Relaxed structures from a DFT study of a Si vacancy near the interface of SiO2 on Si0.75Ge0.25(110) strained to Si

They can include metastable forms and reference structures, such as a clean host or a free molecule. Learned potentials proposed many of the starting structures, and made any amorphous part.

A periodic cell (Ge24H6O73Si127, charge -2), relaxed in r2SCAN:
230
Lattice="10.8886 0 0 0 11.5491 0 -0.1192 0.8476 31.2664" pbc="T T T"
Si 1.481 0.322 0.634
Si 1.489 4.093 0.559
Si 7.954 6.08 0.632
Si 7.919 2.16 0.658
Si 2.844 6.036 0.693
Si 1.446 7.9 0.656
Si 2.713 9.88 0.722
Si 2.883 2.204 0.799
Si 6.668 4.136 0.85
Si 6.696 8.036 0.849
Si 8.059 9.938 0.814
Si 6.614 0.216 0.875
Si 10.877 0.299 2.519
Si 9.478 2.199 2.476
Si 0.003 4.119 2.471
Si 9.474 6.022 2.474
Ge -0.001 7.947 2.578
Si 9.519 9.921 2.634
Si 4.007 6.047 2.728
Si 3.971 9.901 2.713
Si 5.33 0.245 2.803
Si 4.027 2.18 2.812
Ge 5.387 4.123 2.825
Ge 5.383 7.992 2.806
Si 8.142 2.189 4.486
Si 1.263 4.155 4.512
Si 8.183 6.039 4.512
Si 1.218 0.264 4.562
Si 6.764 0.284 4.641
Si 2.65 6.043 4.625
Si 1.276 7.938 4.628
Ge 8.167 9.897 4.625
Ge 2.595 2.195 4.673
Si 6.834 4.125 4.679
Si 6.803 7.939 4.695
Ge 2.626 9.895 4.656
Si 10.832 0.236 6.534
Ge 9.445 2.163 6.502
Ge 10.851 4.143 6.524
Si 4.053 6.037 6.538
Si 9.474 6.08 6.489
Si 5.436 0.249 6.587
Ge 4.048 2.2 6.629
Si 5.446 4.138 6.579
Si 5.414 7.962 6.601
Si 10.844 7.971 6.575
Si 4.059 9.889 6.588
Si 9.488 9.881 6.61
Ge 1.313 0.25 8.508
Si 6.764 0.255 8.521
Si 8.101 2.179 8.488
Si 1.305 4.099 8.523
Si 6.751 4.095 8.516
Ge 2.694 6.04 8.518
Ge 8.108 6.053 8.454
Si 1.313 7.988 8.51
Si 2.719 9.864 8.53
Si 8.123 9.886 8.535
Si 2.671 2.21 8.574
Si 6.725 7.993 8.564
Si 9.47 2.175 10.407
Ge 9.523 6.055 10.437
Si 3.985 2.199 10.511
Si -0.034 4.072 10.461
Ge 5.397 4.12 10.484
Si 4.048 6.075 10.486
Si 0.003 8.009 10.475
Si 5.403 7.973 10.525
Si 4.016 9.855 10.501
Si 9.467 9.869 10.473
Ge 5.386 11.812 10.484
Si 10.821 11.797 10.483
Si 8.14 2.193 12.343
Si 2.659 2.2 12.45
Si 1.256 4.097 12.435
Si 6.792 4.095 12.416
Ge 2.639 6.032 12.406
Ge 8.128 6.06 12.433
Si 2.692 9.888 12.448
Si 1.339 11.803 12.39
Si 6.779 11.835 12.428
Si 6.648 7.932 12.533
Si 1.29 8.008 12.459
Ge 8.106 9.858 12.462
Ge 9.601 2.319 14.228
Si 4.087 2.153 14.342
Si 5.436 4.054 14.318
Si 9.583 6.059 14.313
Si 5.419 11.789 14.344
Si 0.008 7.994 14.446
Si 4.019 9.892 14.424
Si 9.51 9.868 14.413
Ge 0.011 11.828 14.378
Si 0.162 4.227 14.512
Ge 3.846 5.851 14.531
Si 5.247 7.89 14.498
Ge 8.258 2.202 16.224
Si 6.786 4.083 16.234
Ge 8.096 6.073 16.185
Si 1.452 0.481 16.303
Si 2.865 2.435 16.317
Si 8.066 9.888 16.275
Si 6.789 11.829 16.259
Si 2.372 4.861 16.447
Ge 1.502 7.836 16.373
Si 6.65 7.989 16.401
Si 2.655 9.982 16.359
Si 0.484 4.453 17.87
Si 9.934 2.477 17.952
Si 9.635 6.071 17.97
Si 3.947 5.753 18.144
Si 9.47 10.044 18.135
Si 4.225 2.15 18.228
Si 5.579 4.062 18.248
Si 10.764 8.099 18.158
Si 5.467 11.733 18.207
Si 0.044 11.9 18.177
Si 5.152 7.826 18.294
Si 3.966 9.937 18.344
O 9.034 2.946 19.258
H 3.302 2.184 19.41
O 8.812 5.632 19.353
O 6.647 4.09 19.521
O 0.984 4.466 19.488
O 6.461 11.692 19.534
O 3.227 5.844 19.644
O 8.631 10.157 19.567
O 0.885 11.667 19.593
Si 8.222 4.209 19.845
O 5.951 7.575 19.765
O 3.1 10.243 19.752
Si 1.914 5.38 20.444
Si 0.279 7.979 20.45
Si 7.465 10.827 20.437
Si 1.75 10.686 20.541
O 1.118 6.679 20.986
O 0.972 9.349 21.014
H 9.845 7.922 21.108
O 6.696 9.637 21.234
Si 6.076 8.142 21.262
O 8.449 4.119 21.43
O 8.079 11.861 21.529
O 2.371 4.531 21.748
O 1.954 11.479 21.945
O 4.622 8.235 21.995
O 6.958 7.188 22.273
O 4.894 4.008 22.549
O 3.063 2.125 22.627
Si 3.299 3.719 22.749
Si 8.764 4.615 22.901
Si 7.659 0.84 22.987
O 6.56 2.019 22.955
O 9.194 6.182 23.006
Si 2.056 0.983 23.153
Si 6.061 3.438 23.532
O 9.972 3.749 23.522
Si 8.078 7.271 23.456
O 0.659 1.654 23.645
Si 4.445 8.34 23.593
O 8.394 8.869 23.641
O 7.356 4.392 23.706
O 8.97 1.314 23.788
O 6.977 11.172 23.781
O 3.216 9.299 23.974
H 0.397 9.589 24.145
Si 10.179 2.294 24.192
O 4.108 6.87 24.212
O 2.926 4.074 24.301
O 5.812 8.914 24.262
Si 7.212 9.716 24.396
O 2.643 11.772 24.468
O 5.361 3.303 25.005
O 7.802 6.841 25.025
O 0.805 9.877 24.965
Si 2.382 10.253 24.978
Si 3.921 3.811 25.557
Si 3.602 6.695 25.745
O 10.105 2.509 25.81
O 1.998 6.926 25.85
O 7.589 9.939 25.958
O 10.262 7.12 26.118
O 9.016 4.86 26.329
O 4.033 5.242 26.32
Si 8.779 6.462 26.264
O 3.315 2.686 26.535
O 2.869 10.05 26.516
H 6.633 12.258 26.475
O 4.348 7.85 26.585
Si 0.784 7.049 26.906
Si 9.442 3.432 26.961
Si 6.763 10.895 26.988
O 5.316 10.253 27.217
Si 4.058 9.274 27.292
O 8.118 2.785 27.648
O 8.103 7.032 27.619
O 1.378 1.329 27.788
Si 2.658 2.3 27.947
O 0.858 5.795 27.909
O 0.994 8.328 27.862
O 10.466 3.606 28.208
O 7.487 10.914 28.434
O 9.873 12.05 28.559
O 2.171 3.657 28.693
O 9.678 9.449 28.719
Si 0.784 4.484 28.821
O 3.725 1.497 28.867
O 7.373 4.952 28.931
O 3.83 8.881 28.851
Si 7.442 3.353 29.009
Si 7.407 6.552 28.989
Si 0.358 9.196 29.046
Si 0.55 12.14 28.961
O 5.915 2.848 29.094
O 5.897 7.142 29.082
O 1.118 10.629 29.114
Si 8.934 10.837 29.099
Si 4.787 2.074 29.941
Si 4.747 7.988 29.856
O 8.296 2.911 30.326
O 8.298 6.99 30.285
O 0.675 1.342 30.392
O 0.544 4.859 30.377
O 0.487 8.523 30.508
O 3.767 6.98 30.663
O 8.845 10.927 30.704
O 5.504 0.912 30.802
H 3.536 10.748 30.846
O 3.98 3.063 30.932
O 5.502 9.002 30.86
H 5.581 5.023 30.993

A periodic cell (Ge24H6O73Si127, charge -2), relaxed in r2SCAN:
230
Lattice="10.8886 0 0 0 11.5491 0 -0.1192 0.8476 31.2664" pbc="T T T"
Si 1.508 4.105 0.531
Si 1.508 0.335 0.63
Si 7.956 2.172 0.632
Si 7.989 6.092 0.623
Si 2.871 6.047 0.675
Si 1.476 7.912 0.661
Si 2.745 9.894 0.713
Si 2.912 2.22 0.776
Si 6.707 4.147 0.84
Si 6.728 8.045 0.846
Si 8.085 9.948 0.812
Si 6.645 0.231 0.856
Si 0.029 0.318 2.521
Si 9.516 2.216 2.459
Si 0.043 4.135 2.46
Si 9.515 6.039 2.468
Ge 0.038 7.966 2.586
Si 9.559 9.94 2.627
Si 4.048 6.056 2.708
Si 4.015 9.917 2.699
Si 5.373 0.264 2.792
Si 4.065 2.198 2.793
Ge 5.433 4.136 2.819
Ge 5.421 8.003 2.802
Si 8.193 2.208 4.479
Si 1.312 4.174 4.501
Si 8.237 6.057 4.515
Si 1.27 0.285 4.559
Si 6.813 0.305 4.631
Si 2.699 6.061 4.608
Si 1.327 7.958 4.63
Ge 2.678 9.915 4.646
Ge 8.218 9.919 4.623
Ge 2.647 2.216 4.665
Si 6.886 4.144 4.674
Si 6.855 7.959 4.684
Si 0.007 0.262 6.536
Ge 9.505 2.186 6.494
Ge 0.024 4.165 6.52
Si 4.112 6.059 6.514
Si 9.534 6.103 6.497
Si 5.496 0.272 6.583
Ge 4.113 2.225 6.617
Si 5.508 4.163 6.578
Si 0.016 7.994 6.585
Si 5.472 7.986 6.59
Si 4.116 9.912 6.576
Si 9.551 9.905 6.607
Ge 1.39 0.286 8.505
Si 6.837 0.28 8.514
Si 8.167 2.208 8.484
Si 1.379 4.123 8.517
Si 6.819 4.123 8.516
Ge 2.762 6.07 8.49
Ge 8.174 6.081 8.47
Si 1.374 8.012 8.528
Si 6.791 8.021 8.549
Si 2.783 9.888 8.519
Si 8.194 9.911 8.536
Si 2.76 2.239 8.576
Si 9.525 2.207 10.414
Si 0.026 4.107 10.447
Si 4.125 6.104 10.443
Si 0.002 0.288 10.47
Si 4.088 2.223 10.516
Ge 5.49 4.165 10.5
Ge 9.584 6.09 10.468
Si 0.074 8.035 10.511
Si 5.49 8.003 10.514
Si 4.092 9.883 10.477
Si 9.558 9.907 10.465
Ge 5.479 11.818 10.488
Si 8.145 2.207 12.329
Si 2.716 2.209 12.422
Si 1.356 4.13 12.393
Ge 2.729 6.09 12.356
Si 2.756 9.921 12.405
Si 1.378 11.825 12.393
Si 6.862 4.153 12.467
Ge 8.265 6.122 12.53
Si 1.366 8.045 12.508
Si 6.796 8.012 12.493
Ge 8.281 9.871 12.498
Si 6.848 11.812 12.461
Si 4.095 2.184 14.331
Ge 9.51 2.255 14.255
Si 5.445 4.105 14.343
Si 0.02 4.169 14.339
Si 5.426 11.807 14.342
Ge 4.082 6.069 14.373
Si 5.405 8.046 14.408
Si 3.985 9.93 14.419
Ge 0.007 11.832 14.37
Si 9.772 6.23 14.452
Si 9.686 9.781 14.493
Si 0.516 8.067 14.755
Ge 2.384 6.271 16.129
Si 1.461 4.09 16.179
Ge 8.163 6.106 16.242
Si 2.33 9.742 16.178
Si 2.77 2.163 16.269
Ge 8.178 2.204 16.272
Si 6.783 4.15 16.253
Si 8.136 9.894 16.283
Si 6.77 11.799 16.264
Si 6.704 8.03 16.382
Si 1.327 11.864 16.355
Si 0.155 4.232 18.085
Si 3.868 6.044 18.067
Si 9.573 6.072 18.14
Si 5.307 11.713 18.12
Si 4.124 2.193 18.187
Si 9.627 2.365 18.186
Si 5.381 4.18 18.151
Si -0.04 8.036 18.222
Si 3.753 9.885 18.191
Si 9.424 9.897 18.227
Si 5.2 7.948 18.286
Si 10.78 11.823 18.272
O 8.515 2.807 19.343
H 3.213 2.202 19.374
O 8.62 5.564 19.422
O 1.011 4.343 19.523
O 6.315 4.267 19.531
O 3.073 5.994 19.52
O 6.196 11.526 19.509
O 8.459 10.119 19.569
O 2.974 10.198 19.642
O 0.775 11.645 19.669
O 5.986 7.694 19.754
Si 7.891 4.202 19.894
Si 1.873 5.393 20.411
Si 7.304 10.811 20.429
Si 0.176 7.955 20.518
Si 1.69 10.637 20.544
O 0.982 6.598 21.011
O 0.948 9.305 21.08
H 9.81 7.949 21.305
Si 6.054 8.153 21.288
O 6.628 9.661 21.355
O 7.909 11.925 21.447
O 8.122 4.118 21.482
O 2.494 4.59 21.678
O 2.012 11.456 21.915
O 4.585 8.182 21.997
O 6.939 7.172 22.268
O 3.061 2.15 22.582
O 4.933 4.014 22.601
Si 3.328 3.741 22.728
Si 8.677 4.574 22.902
Si 7.624 0.826 22.964
O 9.154 6.125 22.992
Si 2.082 0.982 23.11
O 6.529 1.999 23.051
O 9.938 3.684 23.367
Si 8.076 7.254 23.435
O 0.673 1.638 23.598
Si 6.055 3.424 23.62
Si 4.435 8.321 23.595
O 8.4 8.848 23.616
O 8.994 1.249 23.695
O 6.993 11.148 23.777
O 7.369 4.341 23.857
O 3.216 9.289 23.981
Si 10.172 2.264 24.107
H 0.41 9.615 24.124
O 4.106 6.857 24.229
O 5.81 8.896 24.246
O 2.908 4.084 24.274
Si 7.218 9.688 24.377
O 2.672 11.783 24.434
O 0.81 9.918 24.944
O 7.806 6.851 25.014
Si 2.391 10.273 24.962
O 5.316 3.296 25.069
Si 3.865 3.82 25.56
O 10.078 2.527 25.721
Si 3.583 6.704 25.754
O 1.983 6.956 25.838
O 7.601 9.9 25.941
O 10.262 7.16 26.122
O 9.051 4.886 26.309
O 3.973 5.244 26.337
Si 8.787 6.483 26.25
O 3.233 2.693 26.517
O 2.867 10.073 26.507
H 6.709 12.247 26.459
O 4.332 7.857 26.595
Si 9.457 3.441 26.907
Si 0.782 7.066 26.906
Si 6.79 10.876 26.962
O 5.32 10.277 27.161
Si 4.064 9.299 27.276
O 8.135 2.805 27.613
O 8.107 7.043 27.607
O 1.372 1.321 27.807
O 0.859 5.795 27.891
O 1.018 8.325 27.883
Si 2.645 2.3 27.952
O 10.492 3.591 28.154
O 7.491 10.869 28.422
O 9.869 12.037 28.554
O 2.172 3.654 28.714
O 9.692 9.432 28.721
O 3.743 1.511 28.848
Si 0.783 4.483 28.802
O 3.867 8.93 28.847
O 7.383 4.963 28.919
Si 7.467 3.364 28.98
Si 7.422 6.564 28.979
Si 0.541 12.136 28.976
O 5.944 2.848 29.071
O 5.917 7.163 29.076
Si 0.37 9.192 29.061
O 1.119 10.629 29.137
Si 8.937 10.816 29.09
Si 4.77 8.017 29.844
Si 4.812 2.083 29.919
O 8.326 2.925 30.297
O 8.321 6.998 30.273
O 0.662 1.342 30.405
O 0.537 4.863 30.36
O 0.497 8.525 30.527
O 3.782 7.007 30.639
O 8.857 10.919 30.695
O 5.529 0.924 30.789
H 3.561 10.761 30.832
O 4.013 3.076 30.914
O 5.529 9.017 30.862
H 5.61 5.044 30.992

A periodic cell (Ge24H6O73Si127, charge -1, net moment 1 μB), relaxed in r2SCAN:
230
Lattice="10.8886 0 0 0 11.5491 0 -0.1192 0.8476 31.2664" pbc="T T T"
Si 1.504 4.093 0.55
Si 1.491 0.32 0.629
Si 7.929 2.154 0.64
Si 7.96 6.075 0.634
Si 2.856 6.035 0.688
Si 1.456 7.897 0.656
Si 2.722 9.877 0.717
Si 2.896 2.199 0.782
Si 6.678 4.129 0.841
Si 6.705 8.032 0.846
Si 8.07 9.933 0.808
Si 6.622 0.209 0.851
Si -0.004 0.288 2.513
Si 9.487 2.187 2.464
Si 0.011 4.107 2.457
Si 9.485 6.011 2.471
Ge 0.007 7.937 2.577
Si 9.528 9.91 2.63
Si 4.022 6.038 2.722
Si 3.982 9.892 2.706
Si 5.344 0.234 2.786
Si 4.042 2.17 2.796
Ge 5.399 4.112 2.816
Ge 5.393 7.984 2.803
Si 8.153 2.172 4.476
Si 1.277 4.139 4.492
Si 8.193 6.024 4.506
Si 1.229 0.248 4.553
Si 6.775 0.267 4.627
Si 2.66 6.026 4.614
Si 1.289 7.923 4.621
Ge 2.637 9.88 4.648
Ge 8.178 9.882 4.618
Ge 2.606 2.178 4.653
Si 6.847 4.108 4.67
Si 6.814 7.925 4.689
Si 10.844 0.214 6.524
Ge 9.458 2.14 6.49
Ge 10.861 4.122 6.497
Si 4.066 6.014 6.524
Si 9.49 6.062 6.479
Si 5.446 0.226 6.571
Ge 4.06 2.175 6.607
Si 5.456 4.115 6.567
Si 5.422 7.942 6.593
Si 10.859 7.952 6.569
Si 4.067 9.869 6.58
Si 9.503 9.859 6.6
Ge 8.117 6.03 8.439
Si 8.11 2.149 8.474
Si 1.322 4.071 8.484
Si 6.767 4.069 8.499
Ge 2.706 6.014 8.501
Si 1.328 7.963 8.507
Si 2.734 9.839 8.528
Si 8.136 9.857 8.522
Ge 1.321 11.77 8.501
Si 6.779 11.774 8.502
Si 2.686 2.178 8.552
Si 6.737 7.968 8.553
Si 9.47 2.139 10.399
Si 10.846 4.039 10.396
Ge 9.528 6.03 10.421
Si 4.014 2.161 10.477
Ge 5.418 4.088 10.468
Si 4.072 6.044 10.46
Si 5.422 7.941 10.519
Si 0.014 7.978 10.471
Si 4.037 9.825 10.5
Si 9.468 9.828 10.466
Ge 5.416 11.776 10.472
Si 10.821 11.759 10.473
Si 8.15 2.168 12.349
Si 1.304 4.061 12.309
Si 2.681 2.15 12.401
Si 6.787 4.066 12.419
Ge 2.658 6.009 12.375
Ge 8.14 6.023 12.427
Si 2.708 9.855 12.446
Si 1.347 11.765 12.371
Si 6.806 11.788 12.426
Si 6.635 7.878 12.549
Si 1.302 7.978 12.458
Ge 8.116 9.797 12.466
Si 4.101 2.079 14.29
Ge 9.591 2.245 14.256
Si 5.418 4.006 14.321
Si 0.114 4.189 14.316
Si 9.591 6.078 14.32
Si 5.441 11.732 14.331
Si 9.529 9.82 14.414
Si 4.015 9.851 14.436
Ge 0.026 11.771 14.362
Si 5.213 7.83 14.534
Si 0.074 7.969 14.482
Ge 3.771 5.755 14.552
Si 1.892 4.449 15.95
Si 2.827 2.273 16.228
Si 6.776 4.094 16.224
Ge 8.108 6.066 16.193
Ge 8.247 2.208 16.255
Si 8.081 9.896 16.264
Si 6.792 11.832 16.256
Si 1.41 11.925 16.315
Si 6.677 8 16.395
Si 2.677 9.945 16.393
Ge 1.548 7.804 16.465
Si 0.432 4.429 17.846
Si 9.883 2.464 18.019
Si 9.623 6.076 17.998
Si 4.167 2.229 18.185
Si 5.522 4.145 18.206
Si 4.022 5.997 18.161
Si 10.747 8.107 18.192
Si 9.436 10.046 18.158
Si 5.469 11.826 18.206
Si 0.023 11.886 18.216
Si 5.271 7.969 18.344
Si 4.005 10.016 18.365
O 8.963 2.942 19.306
H 3.236 2.226 19.357
O 1.143 4.457 19.357
O 8.783 5.628 19.359
O 6.582 4.125 19.488
O 6.448 11.791 19.541
O 3.235 6.013 19.618
O 8.559 10.181 19.559
O 0.88 11.635 19.609
O 6.064 7.693 19.797
O 3.149 10.309 19.768
Si 8.151 4.225 19.864
Si 1.96 5.403 20.391
Si 0.284 7.979 20.479
Si 7.44 10.908 20.453
Si 1.782 10.688 20.565
O 1.052 6.613 20.957
O 1.071 9.307 21.004
H 9.867 7.981 21.168
Si 6.101 8.234 21.31
O 6.667 9.75 21.288
O 8.353 4.171 21.448
O 8.094 11.934 21.521
O 2.453 4.53 21.656
O 4.626 8.285 22.002
O 1.968 11.497 21.953
O 6.97 7.259 22.3
O 4.932 4.03 22.542
O 3.098 2.137 22.603
Si 3.337 3.731 22.716
Si 8.747 4.649 22.914
Si 7.692 0.882 23.001
O 6.591 2.056 22.982
O 9.191 6.214 23.011
Si 2.081 1.009 23.156
O 9.977 3.777 23.476
Si 8.092 7.314 23.482
O 0.7 1.718 23.632
Si 6.076 3.468 23.557
Si 4.444 8.384 23.604
O 8.409 8.907 23.672
O 9.013 1.341 23.785
O 7.366 4.425 23.76
O 7.014 11.214 23.792
O 3.192 9.31 23.991
Si 10.211 2.336 24.177
O 4.124 6.904 24.208
O 2.928 4.107 24.254
O 5.809 8.977 24.264
Si 7.222 9.76 24.415
O 2.673 11.813 24.477
H 0.403 9.223 24.684
O 0.781 10.083 24.874
O 5.344 3.33 25.011
O 7.816 6.877 25.044
Si 2.381 10.3 24.982
Si 3.894 3.838 25.535
Si 3.604 6.73 25.736
O 10.14 2.564 25.791
O 1.998 6.988 25.832
O 7.586 9.97 25.979
O 10.281 7.171 26.12
O 9.053 4.901 26.336
O 3.995 5.266 26.305
Si 8.798 6.498 26.277
H 6.631 0.738 26.509
O 3.27 2.713 26.501
O 2.875 10.065 26.517
O 4.359 7.871 26.584
Si 0.802 7.059 26.915
Si 9.464 3.462 26.954
Si 6.761 10.921 27.014
O 5.316 10.277 27.242
Si 4.063 9.292 27.298
O 8.135 2.81 27.626
O 8.128 7.059 27.635
O 1.383 1.33 27.785
Si 2.66 2.306 27.928
O 0.886 5.783 27.879
O 1.01 8.328 27.881
O 10.477 3.614 28.212
O 7.49 10.924 28.457
O 9.879 12.056 28.56
O 2.184 3.653 28.7
O 9.688 9.455 28.713
O 3.751 1.507 28.824
Si 0.802 4.486 28.816
O 7.387 4.964 28.924
O 3.833 8.883 28.854
Si 7.46 3.365 28.993
Si 7.421 6.563 28.994
Si 0.556 12.146 28.961
O 5.936 2.855 29.083
O 5.91 7.15 29.082
Si 0.364 9.203 29.056
O 1.124 10.634 29.124
Si 8.944 10.841 29.103
Si 4.802 2.073 29.914
Si 4.754 7.991 29.854
O 8.313 2.917 30.311
O 8.311 6.993 30.292
O 0.682 1.348 30.392
O 0.562 4.881 30.366
O 0.484 8.526 30.517
O 3.777 6.977 30.66
O 8.872 10.92 30.711
O 5.513 0.908 30.779
H 3.548 10.743 30.843
O 3.989 3.051 30.914
O 5.505 9.002 30.865
H 5.586 5.02 30.988

A periodic cell (Ge24H6O73Si127, charge -1, net moment 1 μB), relaxed in r2SCAN:
230
Lattice="10.8886 0 0 0 11.5491 0 -0.1192 0.8476 31.2664" pbc="T T T"
Si 1.484 0.321 0.627
Si 7.924 2.163 0.648
Si 1.495 4.093 0.557
Si 7.958 6.08 0.63
Si 2.85 6.036 0.686
Si 1.452 7.9 0.656
Si 2.718 9.88 0.716
Si 2.887 2.203 0.792
Si 6.673 4.137 0.844
Si 6.701 8.037 0.845
Si 8.064 9.938 0.81
Si 6.622 0.217 0.87
Si -0.006 0.301 2.514
Si 9.485 2.202 2.468
Si 0.009 4.121 2.468
Si 9.482 6.025 2.471
Ge 0.005 7.95 2.577
Si 9.527 9.923 2.629
Si 4.015 6.049 2.722
Si 3.979 9.903 2.706
Si 5.338 0.248 2.798
Si 4.034 2.182 2.805
Ge 5.393 4.125 2.819
Ge 5.389 7.994 2.802
Si 8.151 2.193 4.478
Si 1.273 4.16 4.506
Si 8.191 6.043 4.507
Si 1.227 0.269 4.555
Si 6.774 0.289 4.634
Si 2.658 6.047 4.617
Si 1.286 7.943 4.621
Ge 2.635 9.9 4.649
Ge 8.175 9.902 4.618
Ge 2.602 2.199 4.665
Si 6.843 4.128 4.671
Si 6.812 7.944 4.688
Si 10.842 0.243 6.527
Ge 9.457 2.169 6.492
Ge -0.026 4.149 6.517
Si 4.065 6.043 6.526
Si 9.487 6.086 6.482
Si 5.445 0.257 6.578
Ge 4.058 2.206 6.618
Si 5.455 4.144 6.57
Si 5.423 7.97 6.593
Si 10.855 7.979 6.564
Si 4.069 9.898 6.579
Si 9.5 9.888 6.601
Ge 8.117 6.061 8.444
Ge 1.324 0.26 8.501
Si 6.778 0.265 8.508
Si 8.113 2.187 8.477
Si 1.321 4.106 8.514
Si 6.764 4.102 8.505
Ge 2.707 6.048 8.503
Si 1.329 7.997 8.495
Si 2.732 9.875 8.523
Si 8.134 9.896 8.524
Si 2.687 2.216 8.566
Si 6.738 8.002 8.553
Si 9.474 2.188 10.402
Si -0.025 4.08 10.446
Ge 9.533 6.062 10.424
Si 0.007 8.019 10.449
Si 4.004 2.205 10.501
Ge 5.413 4.126 10.474
Si 4.07 6.084 10.463
Si 5.423 7.982 10.517
Si 4.038 9.867 10.491
Si 9.477 9.882 10.463
Ge 5.411 11.823 10.476
Si 10.828 11.81 10.472
Si 8.156 2.216 12.35
Si 2.671 2.207 12.434
Si 1.277 4.109 12.409
Si 6.787 4.112 12.422
Ge 2.66 6.041 12.377
Ge 8.14 6.062 12.422
Si 1.314 8.017 12.412
Si 2.704 9.904 12.431
Si 1.347 11.814 12.377
Si 6.798 11.854 12.431
Si 6.665 7.939 12.529
Ge 8.12 9.863 12.458
Ge 9.62 2.339 14.239
Si 4.087 2.171 14.332
Si 5.417 4.083 14.322
Si 9.58 6.047 14.316
Si 5.435 11.807 14.338
Si -0.008 7.986 14.363
Si 4.041 9.907 14.396
Si 9.512 9.887 14.42
Ge 0.021 11.837 14.365
Si 0.203 4.245 14.496
Ge 3.815 5.892 14.523
Si 5.26 7.899 14.487
Ge 8.254 2.208 16.217
Si 6.771 4.086 16.233
Ge 8.091 6.068 16.187
Si 6.799 11.832 16.249
Si 1.424 0.483 16.308
Si 2.879 2.399 16.323
Ge 1.374 8.04 16.336
Si 8.064 9.877 16.279
Si 2.296 4.781 16.414
Si 6.641 7.983 16.406
Si 2.719 10.035 16.353
Si 0.458 4.411 17.911
Si 9.886 2.463 17.977
Si 9.618 6.036 17.976
Si 3.889 5.747 18.122
Si 9.46 10.043 18.144
Si 4.227 2.147 18.243
Si 5.558 4.076 18.244
Si 10.739 8.063 18.191
Si 5.493 11.736 18.202
Si 0.033 11.898 18.199
Si 5.135 7.813 18.301
Si 3.988 9.943 18.36
O 8.968 2.93 19.267
H 3.298 2.159 19.418
O 8.797 5.621 19.361
O 6.608 4.125 19.526
O 0.963 4.435 19.518
O 6.491 11.689 19.517
O 3.181 5.844 19.623
O 8.635 10.128 19.579
O 0.884 11.665 19.599
O 3.112 10.27 19.744
O 5.912 7.552 19.772
Si 8.183 4.209 19.864
Si 7.466 10.812 20.446
Si 1.899 5.361 20.463
Si 0.286 7.973 20.487
Si 1.764 10.695 20.551
O 1.097 6.656 21.006
O 1.01 9.337 20.992
H 9.844 7.942 21.124
O 6.67 9.624 21.212
Si 6.045 8.13 21.271
O 8.418 4.117 21.441
O 8.075 11.845 21.533
O 2.386 4.521 21.752
O 1.973 11.487 21.941
O 4.59 8.236 21.997
O 6.928 7.178 22.278
O 3.074 2.118 22.638
O 4.901 4.006 22.558
Si 3.308 3.71 22.765
Si 8.754 4.611 22.913
Si 7.661 0.838 22.993
O 6.563 2.018 22.954
O 9.175 6.183 22.996
Si 2.059 0.98 23.164
Si 6.061 3.431 23.547
O 9.973 3.75 23.512
Si 8.055 7.264 23.46
O 0.666 1.666 23.638
Si 4.413 8.338 23.599
O 8.362 8.861 23.635
O 7.356 4.386 23.729
O 8.974 1.317 23.781
O 6.972 11.174 23.785
O 3.162 9.267 23.985
Si 10.184 2.294 24.19
O 4.103 6.862 24.216
O 2.925 4.073 24.309
O 5.778 8.932 24.254
Si 7.189 9.715 24.399
O 2.646 11.771 24.479
H 0.368 9.177 24.731
O 0.755 10.043 24.872
O 5.356 3.295 25.015
O 7.804 6.836 25.031
Si 2.355 10.257 24.98
Si 3.918 3.807 25.569
O 10.11 2.512 25.805
Si 3.606 6.695 25.753
O 1.999 6.942 25.86
O 7.569 9.925 25.959
O 10.276 7.14 26.11
O 9.048 4.87 26.333
O 4.026 5.24 26.329
Si 8.791 6.467 26.266
O 3.307 2.683 26.541
O 2.855 10.025 26.512
H 6.645 12.258 26.475
O 4.361 7.848 26.584
Si 0.788 7.031 26.925
Si 9.448 3.43 26.961
Si 6.755 10.894 26.99
O 5.299 10.271 27.214
Si 4.057 9.273 27.29
O 8.114 2.793 27.636
O 8.123 7.036 27.623
O 1.379 1.316 27.788
O 0.853 5.764 27.9
O 0.989 8.308 27.881
Si 2.657 2.287 27.953
O 10.464 3.584 28.218
O 7.481 10.902 28.435
O 9.869 12.043 28.553
O 2.169 3.639 28.708
O 9.674 9.442 28.717
Si 0.781 4.462 28.829
O 3.833 8.878 28.849
O 3.728 1.487 28.869
O 7.372 4.955 28.924
Si 7.442 3.356 29
Si 7.416 6.555 28.988
Si 0.545 12.132 28.959
O 5.917 2.846 29.088
O 5.909 7.15 29.079
Si 0.35 9.19 29.056
O 1.112 10.62 29.119
Si 8.929 10.831 29.095
Si 4.792 2.07 29.937
Si 4.753 7.989 29.853
O 8.297 2.914 30.317
O 8.307 6.987 30.286
O 0.669 1.337 30.39
O 0.542 4.857 30.38
O 0.476 8.52 30.52
O 3.775 6.977 30.66
O 8.848 10.924 30.702
O 5.511 0.91 30.8
H 3.542 10.746 30.842
O 3.988 3.06 30.931
O 5.502 9.004 30.862
H 5.583 5.026 30.991
